Calculated properties

| compound | space group | system | method | result |
|---|---|---|---|---|
| Ga2PF | R3m | - | rev-vdW-DF2 | crystallographic density D$_x$ 4.287 g/cc; average nearest-neighbor distance 2.306 Å; unit-cell edge length a 3.880 Å; unit-cell parameter c 16.89 Å; F-site bond length averaged over the 3 nearest neighbours 2.240 Å |
| Cr$_3$NZn | Pm-3m, #221 | - | DFT (PBEsol) | crystallographic density D$_x$ 7.294 g/cc; average nearest-neighbor distance 2.041 Å; unit-cell edge length a 3.770 Å; Zn-site bond length averaged over the 12 nearest neighbours 2.666 Å |
| NaPS$_3$ | C2/m, #12 | - | DFT (PBE) | crystallographic density D$_x$ 1.980 g/cc; average nearest-neighbor distance 2.210 Å; unit-cell edge length a 11.49 Å; cell parameter along the b axis 8.048 Å; unit-cell parameter c 6.688 Å; β angle of the conventional unit cell 125.5 degrees |
| Ge$_2$Sc$_2$Se$_5$ | P-3m1, #164 | - | rev-vdW-DF2 | crystallographic density D$_x$ 4.948 g/cc; average nearest-neighbor distance 2.721 Å; unit-cell edge length a 3.916 Å; unit-cell parameter c 15.92 Å; average distance from the Se site to the atoms in its nearest-neighbour shell 2.775 Å |
| Al2GeSiO7 | Cm | - | DFT (PBEsol) | crystallographic density D$_x$ 3.832 g/cc; average nearest-neighbor distance 1.705 Å; unit-cell edge length a 6.351 Å; cell parameter along the b axis 7.839 Å; unit-cell parameter c 4.924 Å; β angle of the conventional unit cell 109.5 degrees |
| C$_3$N$_5$Zr$_8$ | C2/m, #12 | C2/m order with 46% unlike pairs | DFT (PBEsol) | crystallographic density D$_x$ 7.136 g/cc; average nearest-neighbor distance 2.287 Å; unit-cell edge length a 10.79 Å; cell parameter along the b axis 3.252 Å; unit-cell parameter c 11.26 Å; β angle of the conventional unit cell 100.0 degrees |
| BGa$_3$N$_6$Sc$_2$ | Cm, #8 | - | DFT (PBE) | crystallographic density D$_x$ 4.771 g/cc; average nearest-neighbor distance 1.861 Å; unit-cell edge length a 11.38 Å; cell parameter along the b axis 3.249 Å; unit-cell parameter c 7.485 Å; β angle of the conventional unit cell 97.87 degrees |
| Ta4NbCrC4 | C2/m | - | DFT (PBE) | crystallographic density D$_x$ 12.20 g/cc; average nearest-neighbor distance 2.155 Å; unit-cell edge length a 14.81 Å; cell parameter along the b axis 3.143 Å; unit-cell parameter c 5.405 Å; β angle of the conventional unit cell 97.18 degrees |